DFT results

r2SCAN+rVV10 run on monoclinic C14H10O6U (C2/m, no. 12) finished: electrons per atom (filled shells, C 2p) = 2.7, band centre from the valence band top (filled shells, C 2p) = -4.27 eV, electrons per atom (filled shells, O 2p) = 4.5, band centre from the valence band top (filled shells, O 2p) = -3.34 eV
r²SCAN run on Ni4PtGa3 (Pmma) finished: electrons per atom (filled shells, Ga 4p) = 2.4, band centre from the Fermi level (filled shells, Ga 4p) = -4.69 eV
r²SCAN run on Dy2Pd2Pb (P4/mbm) finished: interband ε2 (3 eV) = 15, interband ε2 (5 eV) = 6.6
r2SCAN+rVV10 run on tetragonal BiCa4SbS (I4mm, no. 107) finished: electrons per atom (filled shells, Sb 5p) = 4.9, band centre from the valence band top (filled shells, Sb 5p) = -1.51 eV, electrons per atom (filled shells, S 3p) = 5.4, band centre from the valence band top (filled shells, S 3p) = -4.31 eV
r²SCAN run on trigonal Pd2AgO3 (P-3m1, no. 164) finished: gap slope with pressure = -4.3 meV/GPa, theoretical gap slope with log volume = 0.38 eV, theoretical least direct gap slope with log volume = 0.93 eV, hydrostatic bulk modulus = 88.1 GPa
r2SCAN+rVV10 run on triclinic PtH2Br4 (P-1, no. 2) finished: hole mass (at 9° from [110]) = 0.87 m_e, hole mass (at 26° from [1−10]) = 2.1 m_e, hole mass (at 8° from the normal to the ab plane) = 6.7 m_e
r²SCAN run on rock-salt CsF finished: shear modulus = 10.7 GPa, Young's modulus = 28.2 GPa, Poisson ratio = 0.32, density = 4.64 g/cm³, hydrostatic bulk modulus = 25.9 GPa, universal anisotropy index = 1.2 [measured: shear modulus 9.61 GPa (NaCl structure, polycrystal, 298 K, Voigt-Reuss-Hill average of single-crystal constants, from single-crystal elastic constants), Young's modulus 25.41 GPa (NaCl structure, polycrystal, 298 K, Voigt-Reuss-Hill average of single-crystal constants, from single-crystal elastic constants), Poisson's ratio 0.323 (NaCl structure, polycrystal, 298 K, Voigt-Reuss-Hill average of single-crystal constants, from single-crystal elastic constants), density 4.64 g/cm³ (single crystal), bulk modulus 23.5 GPa (rock-salt)]
r²SCAN run on Ta3Nb13 (Amm2) finished: elastic constant (C11) = 259 GPa, elastic constant (C12) = 142 GPa, elastic constant (C13) = 142 GPa, elastic constant (C22) = 222 GPa, elastic constant (C23) = 177 GPa, elastic constant (C33) = 222 GPa